Calculated properties

Calculations on a single V adatom on a WSe$_{2}$ monolayer with HSE06//r²SCAN+rVV10 (remark: the same calculation in r2SCAN+rVV10 missed its lab check on barriers) yield a lowest-barrier direction's hop activation energy of 0.240 eV.
Calculations on an O atom (in ClMoO2; bonded to Mo, and to Y of the surface) of reacted MoO2Cl2 (split into ClMoO2 (on O and Y) and Cl (on Y)) on hydroxylated cubic bixbyite Y$_{2}$O$_{3}$(111) (3.1 bridging OH/nm²) (adsorbed at an areal density of 0.52/nm²) with PBEsol ΔSCF on r²SCAN+rVV10 geometries (remark: not checked against measurements; other products may be lower) yield an O 1s binding energy shift relative to O bonded to Mo in gas-phase MoO$_{2}$Cl$_{2}$ of -4.24 eV.
With ωB97X-D3(BJ), we obtain for the RuCl₄···H₂O precursor complex on the gas-phase oxidative-addition pathway to RuH(OH)Cl₄ (singlet spin state) a sum of Hirshfeld atomic charges Σq over the fragment from reactant 1 of -0.16 e.
With r²SCAN, we obtain for the 11 O atoms (those within 4 Å of the defect) at interstitial H (charge -1; as H on metal; nearest metals Ga at 1.7 Å, In at 2.0 Å, Ga at 2.6 Å, In at 3.6 Å and Ga at 3.7 Å) in a-In-Ga-O (cation ratio In:Ga = 3:1) (remark: not checked against measurements; a learned potential made the glass; usually not the lowest form at this charge; without the cell's charged background, about 0.2 eV higher per unit of positive charge) a mean initial-state ΔE$_{B}$(O 1s) relative to the same atoms with no defect of -0.13 eV.
With ωB97M-V//ωB97X-D3(BJ), we obtain for the reactant complex of the gas-phase abstraction Cu(P(CH3)3)(acac) + Cl → Cu(P(CH2)(CH3)2)(acac) + HCl (doublet; acac: acetylacetonate) (remark: not checked against measurements) an enthalpy at 298 K with respect to the infinitely separated reactants of -228.8 kJ mol⁻¹.
With r²SCAN+rVV10, we obtain for Bi on Cd's site in zinc-blende CdTe (F-43m) a no. of unpaired e⁻ (charge +1) of 0.0 and a no. of unpaired e⁻ (charge 0) of 1.
Calculations on an O atom (neighbours Zn at 1.85 Å (which has 3 O), In at 2.06 Å (4 O), In at 2.10 Å (6 O); 3.24 Å from the defect) at an O vacancy with one H 6.0 Å away (charge 0; as H on metal; the missing O was bonded to 1 In and 2 Ga; the metals nearest to the vacant site are In at 2.0 Å, Zn at 2.2 Å, Ga at 2.5 Å, Ga at 3.0 Å and In at 3.1 Å) in amorphous In-Ga-Zn oxide (In:Ga:Zn = 2:3:1) with HSE06 on r²SCAN geometries (remark: a learned potential made the glass; this form is never the stable one in HSE06) yield a s-orbital spin population in the atom's PAW sphere of 0.008 electrons and a p-orbital spin population in the atom's PAW sphere of 0.051 electrons.
With r²SCAN on HSE06 geometries, we obtain for a complex of carbon incorporated on the aluminum sublattice and yttrium incorporated on the aluminum sublattice (C$_{Al}$–Y$_{Al}$) in alpha-Al$_{2}$O$_{3}$ (charge 0, spin 1/2, about C1 symmetry, nucleus: O with 1 C at 1.38 Å and 3 Al at 1.95 to 2.18 Å, 1.38 Å from the atom with the most spin) (remark: in a test radical the isotropic part was over 25% off the all-electron value) a ¹⁷O A$_{iso}$ of -20.9 MHz and an anisotropic part b of the ¹⁷O hyperfine interaction (A∥ = a$_{iso}$ + 2b) of -13.4 MHz.
With rev-vdW-DF2, we obtain for CH$_{3}$Cl* dissociation to CH$_{3}$* + Cl* on the (110) face of Al-terminated D0₂₃ (ZrAl3-type) ZrAl$_{3}$ (remark: this method missed its lab check) an activation energy from the adsorbed reactant of 0.39 eV and an E$_{TS}$ relative to the gas-phase reactant of 0.02 eV.
Calculations on a surface O atom (bonded to 5 Mg, and to Ga of the adsorbate; 0.2 Å above the adsorbate-free surface's top heavy atom) beside intact adsorbed GaEt3 on bare MgO(100) (coverage 0.71 per nm²) with PBEsol ΔSCF on r²SCAN+rVV10 geometries (remark: its lab check passed, but had no case like this) yield an O 1s binding energy (referenced to the vacuum level of the adsorbate-free surface, calibrated to one measured line) of 534.48 eV and an O 1s binding energy shift relative to the substrate peak of 0.44 eV.
Calculations on interstitial tungsten (W$_{i}$) in Al$_{7}$BN$_{8}$ (Cm) (ordered alloy, at the chemical-potential limit that minimizes the defect formation energy, μ_W = 0 eV referenced to the element) with r²SCAN with HSE06 band edges (remark: a lower state may be missing; not checked against measurements) yield a formation energy at the VBM for charge state -4 of 25.12 eV and an E$_{form}$ (E$_{F}$ at midgap) of 4.85 eV.
Calculations on the cleavage of the Ta–O bond by aqueous HF$_{2}$⁻ in the TaO(OH)$_{2}$-OTaO(OH)$_{2}$ cluster model of Ta$_{2}$O$_{5}$ (3 additional explicit water molecules, 1 M etchant, pathway in which the metal first binds the incoming group) with ωB97M-V/SMD//B3LYP-D4 (remark: this method missed its lab check; the change with temperature is unreliable; the metal has fewer neighbors than in many solids, so may react far more easily than its film; the metal may hold too few waters; ωB97M-V's barriers on metals are below measured ones; forms with a further bridge, which can be much lower, were left out) yield a Gibbs free energy barrier at 80 °C (largest rise from the reactants or any preceding minimum) of 70.3 kJ mol⁻¹ and a per-bond log10 TST rate (rate in s⁻¹) for 1 M etchant at T = 80 °C of 2.5.
Calculations on Ca migration by the vacancy mechanism in RuTi (Pm-3m) (on Ti's site, paired with a vacancy of Ti) with RPBE on r²SCAN geometries (remark: not checked against measurements; an upper bound; activation energies built on it missed their lab check) yield an activation energy for migration in three dimensions of 2.40 eV and a maximum saddle-point energy of the dopant-moving jumps, with the lowest dopant–vacancy pair as zero of 1.32 eV.
Calculations on the reaction N-H* + N-Ta(NH2)4* → (N)2Ta(NH2)3* + NH3 (condensation; following N-H* + TaCl5 → N-TaCl4* + HCl and then N-TaCl4* + NH3 → N-TaCl3(NH2)* + HCl and then N-TaCl3(NH2)* + NH3 → N-TaCl2(NH2)2* + HCl and then N-TaCl2(NH2)2* + NH3 → N-TaCl(NH2)3* + HCl and then N-TaCl(NH2)3* + NH3 → N-Ta(NH2)4* + HCl; the grafted Ta is bonded to one NH of the surface) on β-Si3N4(0001) with 6.0 NH2 and 6.0 NH per nm² (1.50 nm² cell) with transition-state theory on HSE06-D3(BJ)//r²SCAN+rVV10 with a ωB97M-V cluster correction (remark: not checked against measurements; may be largely strain) yield a log₁₀ k at 100 °C (barrier crossing, k in s⁻¹) of -4.9, a log₁₀ k at 200 °C (barrier crossing, k in s⁻¹) of -1.6, a log₁₀ k at 300 °C (barrier crossing, k in s⁻¹) of 0.6 and a log₁₀ k at 400 °C (barrier crossing, k in s⁻¹) of 2.1.
Calculations on barium incorporated on the zinc sublattice (Ba$_{Zn}$) in ZnInGaO$_{4}$ (R3m) (μ$_{i}$ = μ$_{i}$(pure element) for every species) with HSE06 (remark: not checked against measurements) yield an E$_{form}$ (E$_{F}$ at midgap) of -0.32 eV, a favored charge state for the Fermi level at the gap center of 0.00 e, a formation energy at the VBM for charge state +1 of -0.48 eV and a formation energy at the VBM for charge state 0 of -0.32 eV.
With RPBE//r²SCAN+rVV10, we obtain for the reaction Sc(Me2amd)2* + F* → Sc vacancy + ScF(Me2amd)2(g) (Me2amd = N,N'-dimethylacetamidinate) at a top Sc atom (originally bonded to 6 F) on ScF$_{3}$ (100) facet at its site of sixfold coordination (lateral cell area of 1.62 nm²) (remark: not checked against measurements; a state may be metastable; includes a rearrangement of the surface; the vacancy's form may be peculiar to r2SCAN+rVV10) an etch product desorption energy of 1.97 eV.
Calculations on one NH3 molecule in Si-rich hydrogenated amorphous silicon nitride (a-SiN:H, 13 at.% H, Si$_{52}$N$_{56}$H$_{16}$ supercell) with transition-state theory on r²SCAN on r²SCAN+rVV10 geometries (remark: not checked against measurements; the glass is a bond-switching model; for the intact gas, which may also react with the glass; uncertain by an order of magnitude or more; a real film may be far more permeable; in some cells the gas only turns or shifts at the saddle, or a lower path may be missing, or the gas reacts beyond the saddle, or one of the path's saddles is unconfirmed, so the barrier may be too low) yield a log10 permeability in mol/(m s Pa) at 200 °C (dilute-gas limit, median of 5 cells) of -54.4 and a log10 permeability in mol/(m s Pa) at 400 °C (dilute-gas limit, median of 5 cells) of -43.1.
With HSE06-D3//r²SCAN+rVV10, we obtain for hexafluorobutadiene adsorbed on bare In0.5Ga0.5As(110) (coverage 0.69 per nm², intact) (remark: the same calculation in r2SCAN+rVV10 missed its lab check; the alloy is an ordered stand-in) an electronic adsorption energy ΔE$_{ads}$, exothermic negative of -1.15 eV.
With BEEF-vdW on rev-vdW-DF2 geometries, we obtain for an ordered monolayer of the amine C6H7N (R-NH2 → RNH2*, R = phenyl) on bare tetragonal SrTiO3(001), SrO-ended (2.2 molecules per nm², 2 per cell) (remark: this kind of calculation missed its lab check; such changes were mostly too negative; protons moved, so the layer isn't quite the equation's product) a coating-induced work function change Δφ from the vacuum level shift under flat-band conditions of 0.99 eV.
With r²SCAN, we obtain for interstitial C at the coincidence interface of C54 TiSi2(001) with bcc Ta(110) (1.18 nm² of interface per impurity atom, 6:15 surface cell coincidence, in-plane misorientation 10.7°, Ta slab strained by 1.6% and 0.2%, a axis shortest and c axis longest) (remark: this method missed its lab check; an idealized interface, with no sites tried inside the Ta; on the faces it's nearly two separate defects; the conductor would break within itself first) a Rice-Wang change in cleavage work per impurity atom (negative when embrittling), impurity left on the TiSi$_{2}$ side of the cleaved interface of 0.82 eV and a shift in the work of separation per unit interface area due to segregation, for cleavage leaving the solute on TiSi$_{2}$ of 0.11 J/m2.
Calculations on an O atom (bonded to 1 In and 2 Ga; 2.18 Å from the defect) at an O vacancy holding one H (charge +1; as H on metal; the missing O was bonded to 1 In, 1 Ga and 2 Zn; nearest metals Ga at 1.9 Å, Zn at 2.3 Å, In at 2.5 Å, Zn at 2.6 Å and Ga at 3.2 Å) in amorphous 3:2:1 indium-gallium-zinc oxide with LAK on r²SCAN geometries (remark: such values missed their lab check; a learned potential made the glass; includes a lasting rearrangement of the glass) yield a nuclear quadrupole coupling constant C_Q of ¹⁷O of -5.49 MHz.
Calculations on a surface O atom (bonded to 2 La, and to Al of the adsorbate; 0.1 Å below the adsorbate-free surface's top heavy atom; one of 2 alike) beside the adsorbed product of the step O-H* + O-AlMeCl* → (O)2AlCl* + CH4 (earlier: AlMe2Cl monomer binds at O-H and loses Me as CH4) on La$_{2}$O$_{3}$(0001) (hexagonal, hydroxylated, 10.0 OH/nm²) (adsorbed at an areal density of 0.83/nm²) with PBEsol ΔSCF on r²SCAN+rVV10 geometries (remark: its lab check passed, but had no case like this; one of several forms of this termination; the surface is metastable, as it has a lower form; the product may have lower forms; a little less sure, as it converged slowly) yield an O 1s binding energy (referenced to the vacuum level of the adsorbate-free surface, calibrated to one measured line) of 532.69 eV.
Calculations on iridium incorporated on the silicon sublattice (Ir$_{Si}$) in NiSi (Pnma) (Δμ$_{i}$ ≤ 0 and vacancy E$_{f}$ ≥ 0 as the only bounds on the rich limits, no limits from other compounds) with PBEsol on r²SCAN geometries (remark: not checked against measurements) yield a defect formation energy of dissolved Ir, Ni-rich chemical potentials, bulk Ir reference of 1.15 eV and a defect formation energy of dissolved Ir, Si-rich chemical potentials, bulk Ir reference of 2.33 eV.
With GGA-PBEsol, we obtain for a 3-atom Mn cluster on Ru(0001), with a full layer of H in fcc hollows (lowest form found, unreacted with the surface) (remark: the same calculation in r2SCAN+rVV10 missed its lab check; rests on an intact structure that is metastable against reacting with the surface; a cluster reacted with the surface in this method) a cluster binding energy per atom vs. separated adatoms on the surface (positive = bound) of 0.40 eV, a ΔE for detaching one adatom to infinite separation on the surface of 0.79 eV and an energy released per atom on forming the adsorbed cluster from free gas-phase atoms (positive if exothermic) of 3.42 eV.
Calculations on (001)-oriented polar orthorhombic HfO$_{2}$ (space group Pca2_1) between short-circuited (110)-oriented tungsten electrodes (8 cation planes thick, bcc W strained to fit the film, abrupt single-domain model, polarization counted from cubic fluorite, with 1/2 O added and 1/2 H added for each outermost cation at its top interface, polarized away from the top interface) with r²SCAN+rVV10 (remark: not checked against measurements) yield an out-of-plane polarization change ΔP$_{z}$ from cubic fluorite to the film-center structure at zero field of 56.9 μC/cm², an electric displacement field at the center of the film of 57.6 μC/cm², a strain normal to the interface at the film's mid-thickness, taking bulk with the same in-plane lattice as zero of -0.2 % and a mean bulk cation–anion polar displacement along the out-of-plane direction of 0.29 Å.
With HSE06, we obtain for interstitial Zn in Bi3SbTe6 (R-3m) (an ordered alloy, with the pure elements as reservoirs) (remark: a lower state may be missing; not checked against measurements) an E$_{form}$ (E$_{F}$ at midgap) of -0.09 eV, a favored charge state for the Fermi level at the gap center of 2 e, a formation energy at the VBM for charge state +2 of -0.81 eV and a formation energy at the VBM for charge state 0 of 0.23 eV.
With HSE06, we obtain for the Ga_Al centre near the interface of Al$_{2}$O$_{3}$-capped Al$_{0.25}$Ga$_{0.75}$N(0001) (depth 2.2 Å in a-Al$_{2}$O$_{3}$ from interface 1 with the Ga face (0001) of Al$_{0.25}$Ga$_{0.75}$N, site with 5 O neighbours) (remark: one site in one model; shallow levels aren't counted) a stable charge state across the Al$_{0.25}$Ga$_{0.75}$N band gap of 0.00 e.
With CCSD(T)//ωB97X-D3(BJ), we obtain for the gas-phase DEA pathway of ZrCl$_{4}$(OH$_{2}$) with ZrCl$_{4}$⁻ as the ionic fragment and H$_{2}$O as the neutral fragment (remark: not checked against measurements) a thermodynamic threshold energy at 0 K of -0.95 eV.
Calculations on antimony grain-boundary diffusion along the CSL Σ5 (310)[001] symmetric tilt boundary in face-centred cubic rhodium with GGA-PBEsol (remark: the same calculation in r2SCAN missed its lab check) yield a ΔE$_{seg}$ (reference: most stable solute site in bulk Rh, negative = segregation favored) of -0.72 eV.
Calculations on a Si atom (bonded to 1 H at 1.48 Å, 2 Si at 2.33 Å and 1 Ge at 2.38 Å; bonded to the added H; 1.6 Å into the Si0.75Ge0.25 from the Si0.75Ge0.25/SiO2 interface at the channel's upper face) at a Si vacancy with added 3 H (charge +1; 2.9 Å into the Si0.75Ge0.25 from the Si0.75Ge0.25/SiO2 interface at the channel's upper face) in a stack of HfO$_{2}$/SiO$_{2}$ on s-Si$_{0.75}$Ge$_{0.25}$(001) (pseudomorphic to Si) with r²SCAN ΔSCF on HSE06 geometries (remark: atoms' shifts narrowly missed their lab check; one small model of the interface; the alloy is an ordered stand-in; the frozen core made Si's shifts 12% too large in test molecules) yield a Si 2p binding energy shift referenced to the average in the interior of defect-free Si$_{0.75}$Ge$_{0.25}$ of -0.02 eV.
With HSE06, we obtain for interstitially incorporated C close to where the SiO$_{2}$ film meets the Si(001) substrate in model 2 (1.3 Å on the Si side of interface 1, coordinated by 3 Si at charge +1 and by 3 Si at charge -2) (remark: one site in one model; the defect moves or rebonds away from this site; this method missed its lab check) a C$\bar{1}$3 A$_{iso}$ for the atom with the most unpaired spin in the +1 charge state of 48.3 MHz.
Calculations on polar orthorhombic (Pca21) Hf$_{0.25}$Zr$_{0.75}$O$_{2}$ with Ti on 6.25% of the cation sites (mechanically free, single SQS configuration Zr$_{23}$Hf$_{7}$Ti$_{2}$O$_{64}$, uniform polarization flip, spacer layers turn polar and polar layers turn into spacers) with HSE06 on r²SCAN+rVV10 geometries (remark: another path to the same state is lower) yield a calculated band gap E$_{g}$ (at the transition state) of 5.18 eV.